formula; symmetry; system; method; remark; result
monoclinic InGa₅Sb₆; P2; titanium dopant on a gallium site (site 2 of 3), 1 in 10; r2SCAN+D3(BJ); -; substitution energy 0.90 eV
MgHf5N6; C2/m; (010) surface, 14.2 Å film; vdW-DF2; -; density of states within about 0.2 eV of the Fermi level 0.389 states/eV per atom
tetragonal MgNi₂P₂; I4/mmm; platinum dopant on a nickel site, 1 in 10; SevenNet-0 (machine-learned potential); -; substitution energy 0.11 eV
monoclinic ordered Ga₀.₈Al₀.₂As₀.₄Sb₀.₆; Cm; tin dopant on an antimony site (site 3 of 3), 1 in 9; DFT-LDA; -; computed gap between filled and empty levels 0.000 eV
C3N2H4I; C2/m; sheet, 1 layer; MS1; -; electron affinity 2.76 eV
hexagonal Mn₅Si₃; P6₃/mcm; antimony dopant on a silicon site, 8.33% Sb; r2SCAN meta-GGA; doubtful: the cells may be in different spin or electronic states, so their differences needn't come from the stated change; "density of states within about 0.4 eV of the Fermi level 0.429 states/eV per atom; net spin moment of the cell 56.84 μB"
trigonal Ti₂SnO₆; P3̄1m; -; HSE06 hybrid DFT; -; "computed widest gap near the Fermi level 3.472 eV; computed gap between filled and empty levels 3.472 eV"
tetragonal Sc₅AuAl₄; P4/mmm; -; r2SCAN meta-GGA; -; "lattice constant a 3.381 Å; lattice constant c 16.86 Å; density 4.564 g/cm³; mean distance to the nearest neighbour 2.918 Å; shortest distance between two atoms 2.915 Å"